Simulation summary

- O vacancy defect near the interface of an amorphous SiO<sub>2</sub> film with a β-Ga<sub>2</sub>O<sub>3</sub>(-201) substrate, 1.7 Å into β-Ga<sub>2</sub>O<sub>3</sub> from interface 2, site bonded to 3 Ga: HSE06 hybrid DFT (remark: one site in one model; a metastable level; includes a wider rearrangement of the stack; this method missed its lab check; includes rebonding) vertical level above valence band of β-Ga2O3 (charge 0 to +1) 0.98 eV, lattice relaxation energy following the vertical 0 → +1 transition 1.89 eV, ΔQ (+1/0) 20.1 amu^½ Å